DFT results

Q: What does MGGAC give for TiNi3Cu2 in P4/mmm?
A: The density of states N(E) averaged over approximately EF ± 0.2 eV is 0.467 states/eV per atom.

Task: estimate the GGA-PBEsol result for monoclinic Sr₄O₂I₃Br in Cm.
Answer: bulk modulus B0 29 GPa